{"compound": "amorphous InGaZnO4", "system": "Zn atom (bonded to 5 O; 2.66 Å from the defect) at interstitial H (charge +1; as a hydroxyl; nearest metals Ga at 2.5 Å, Zn at 2.5 Å, Zn at 2.7 Å, Ga at 2.8 Å and Ga at 3.0 Å)", "method": "LAK on r2SCAN geometries", "remark": "such values missed their lab check; a learned potential made the glass; includes a lasting rearrangement of the glass", "⁶⁷Zn quadrupole coupling constant (C_Q) [MHz]": 16.3}